DFT results

| formula | case | theory | remark | core-level Al 2p3/2 binding-energy shift (relative to Al bonded to 4 C in gaseous Al2Me6) [eV] |
|---|---|---|---|---|
| hydroxylated α-Al2O3(0001), with 15.3 bridging OH per nm² | Al atom (in C3H9Al, which has no bond to the surface; bonded to 3 C) of the adsorbed product of the step O-SiMe3* + Al2Me6 → O-Al2Me5* + SiMe4 (earlier: SiMe3(NMe2) binds at O-H and loses NMe2 as HNMe2), coverage 0.73 per nm² | HSE06 ΔSCF on r2SCAN+rVV10 geometries | not checked against measurements; the product may have lower forms | -1.70 |